| Compound | Symmetry | Case | Theory | Result |
|---|---|---|---|---|
| Pd6ZrLa | P4/mmm, No. 123 | (112) surface plane | r²SCAN | surface energy 1.49 J/m² |
| SnAlAgTe4 | I-4, No. 82 | - | HSE06+D3 | formation energy -0.29 eV per atom |